Calculated properties

According to r2SCAN meta-GGA, a (110)-oriented SrY2Ge4O12 surface [P4/nbm, No. 125] has a surface energy γ of 1.11 J m-2.
According to r2SCAN+U, Ca2Cu6Pt7AuO24 [P-1] (element: O) has a binding energy E_b of the least strongly bound oxygen atom of 1.40 eV, a partial atomic volume of the most easily extracted oxygen atom of 3.4 Å³ and a change in total magnetization of the cell upon extraction of one oxygen atom of 0.00 Bohr magnetons.
At the r2SCAN+rVV10 level, a (01-15)-oriented Mg3Ge2Se2 surface [R-3m, No. 166] shows a surface energy γ of 0.62 J m-2.
According to r2SCAN meta-GGA, Pt3In5 [R-3m] has a crystal density of 11.55 g/cm3, a formation energy with respect to competing phases of 22 meV/atom, an E_coh of 4.22 eV per atom and a density of states at the Fermi level of 0.36 per eV per atom.